Simulation summary

With DFT (r2SCAN), we obtain for the point defect Ni_Al in monoclinic Al7BN8 (Cm) (chemically ordered alloy, 4b site, 4 N neighbors, mean bond length 1.90 Å) a Ni–N nearest-neighbour bond length for charge +3 of 1.82 angstrom, an off-centre displacement of the Ni atom at charge +3 of 0.17 angstrom, a Ni–N nearest-neighbour bond length for charge 0 of 1.90 angstrom, an off-centre displacement of the Ni atom at charge 0 of 0.01 angstrom, a Ni–N nearest-neighbour bond length for charge -1 of 1.98 angstrom and an off-centre displacement of the Ni atom at charge -1 of 0.11 angstrom.